Task: estimate the LAK on r2SCAN geometries result for an O atom (bonded to 3 Ga at 1.85 to 1.92 Å) in low-density non-crystalline InGaZnO4 (mass density 5.24 g/cm³) (melt-quench model no. 2, without defects) (remark: such values missed their lab check; a learned potential made the glass).
Answer: ¹⁷O quadrupolar coupling constant C_Q 5.56 MHz

Task: estimate the PBE0-D3(BJ)//ωB97X-D3(BJ) result for gaseous SnH3(OMe) (name: trihydrido(methoxo)tin) (remark: not checked against measurements).
Answer: vertical IP 9.64 eV and adiabatic ionization energy (AIE) 9.01 eV

Q: What does DFT (LDA) give for the tetragonal (P42/nmc) phase of HfO2 doped with Ca on 3.12% of cation sites, with 1.56% of the O sites vacant for charge compensation (lattice-matched to the polar phase's (111) plane under +3% biaxial strain, own minimum-energy orientation, cation disorder from a single Hf31CaO63 SQS) (remark: not checked against measurements; the tetragonal cell is distorted, and is tetragonal only on average)?
A: The computed energy gap (counting any defect levels) is 3.89 eV.

Task: estimate the harmonic transition-state theory on r2SCAN+rVV10//rev-vdW-DF2 result for the elementary step CH2CH(O)CHCH* + * → CH2CH(O)CHC* + H* on Ir(111) (remark: the same calculation in rev-vdW-DF2 missed its lab check on barriers).
Answer: log10(kf/s⁻¹) at 200 °C 12.8, log10(kf/s⁻¹) at 300 °C 12.8, log10(kf/s⁻¹) at 400 °C 12.9 and log10 kb (s⁻¹ per site, unit coverages) at 300 °C 8.2

Task: estimate the hybrid DFT (HSE06) result for Mo on C's site in C (Fd-3m) (net spin 1 μB at charge +1 and 2 μB at charge 0) (remark: such values missed their lab check).
Answer: E_rel (q = +1, from the q = 0 geometry) 0.08 eV, electron–phonon coupling strength (Huang–Rhys factor) in charge state +1, from the geometry of charge state 0 1.3, effective harmonic phonon energy of the q = +1 potential energy curve in the +1/0 configuration coordinate diagram 61 meV, E_rel (q = 0, from the q = +1 geometry) 0.12 eV, electron–phonon coupling strength (Huang–Rhys factor) in charge state 0, from the geometry of charge state +1 1.6 and effective harmonic phonon energy of the q = 0 potential energy curve in the +1/0 configuration coordinate diagram 76 meV

Q: What does r2SCAN on PBEsol geometries give for randomly placed Al atoms on Mo sites in Mo (Im-3m) (12.0 per 100 lattice sites)?
A: The approx. Mo share of PDOS(EF) is 100 % and the approx. Al share of PDOS(EF) is 0.0 %.

Task: estimate the HSE06-D3(BJ)//r2SCAN+rVV10 result for the etch step (*Ge)GeI3 → *GeI + GeI2(g) (GeI2 leaving) on (111)-oriented germanium in which every top surface atom carries one H atom (1.25 nm² supercell) (remark: r2SCAN+rVV10 missed its lab check on barriers).
Answer: energy barrier 1.00 eV, ΔE‡_rev (adsorbed products → TS) 0.64 eV and overall Ea (max. rise from any state to a later one, incl. desorption) 1.27 eV

Q: What does HSE06 on r2SCAN geometries give for an O atom (bonded to 4 Zn; 2.54 Å from the defect) at an O vacancy (charge +2; the missing O was bonded to 2 In and 2 Zn; nearest metals Zn at 2.3 Å, In at 2.4 Å, Zn at 2.5 Å, In at 2.6 Å and Zn at 3.0 Å) in amorphous multicomponent oxide with In, Ga and Zn cations in a mole ratio of 5:1:6 (remark: such values missed their lab check; a learned potential made the glass)?
A: The ¹⁷O quadrupolar coupling constant C_Q is 1.95 MHz.

Task: estimate the transition-state theory on optB88-vdW//r2SCAN+rVV10 result for the reaction Hf(NMe2)4 → C8H23HfN4* + H* (by C-H scission; Hf(NMe2)4 = tetrakis(dimethylamido)hafnium) at a full inhibitor layer of 1-octanethiol (bound by OctSH → C8H17S* + ½ H2; 6.1 per nm²) on clean Cu(111) (1.48 nm² slab cell, gas phase at 10 Pa) (remark: not checked against measurements; a structure isn't fully relaxed; a surface atom is drawn up, over an unknown barrier; from a constrained structure, not a true saddle; its electronic state is in doubt; with estimated vibrations).
Answer: log10 of the first-order rate constant for reaction of the adsorbed species, in s⁻¹, at 250 °C -31.5

Q: What does r2SCAN ΔSCF on r2SCAN+rVV10 geometries give for an Al atom (in C12H31AlN3; bonded to 3 N, and to O of the surface) of reacted Al(NEt2)3 (turned into C12H31AlN3 (with H from the slab, on O)) on SiO2(101) (α-cristobalite, single SiOH: 4.9 nm⁻²) (at a coverage of 0.61/nm²) (remark: not checked against measurements; other products may be lower)?
A: The core-level Al 2p3/2 binding-energy shift (relative to Al bonded to 3 N in gaseous Al(NEt2)3) is 0.63 eV, the initial-state part of the Al 2p3/2 shift (relative to Al bonded to 3 N in gaseous Al(NEt2)3) is 1.08 eV and the final-state (screening) part of the Al 2p3/2 shift (relative to Al bonded to 3 N in gaseous Al(NEt2)3) is -0.45 eV.

Q: What does r2SCAN-D4//ωB97M-V give for the gas-phase reaction Sc(acac)3 → Sc(CH3C(O)CHC(CH2)O)(acac) + Hacac (Hacac: acetylacetone (enol), acac: acetylacetonate) (remark: the same calculation in ωB97M-V missed its lab check on main-group barriers; the saddle lies below the separated products)?
A: The one-step enthalpy of activation, 298 K is 167.2 kJ mol⁻¹.

Q: What does r2SCAN+rVV10//rev-vdW-DF2 give for the reaction Ni(tmeda)Cl2* + SiI3* → Ni(tmeda)Cl* + SiClI3* on Si-terminated NiSi2(111) (tmeda: tetramethylethylenediamine) (remark: this method puts whole depositions too far uphill)?
A: The reaction energy at infinite separation of the adsorbed species is -0.24 eV.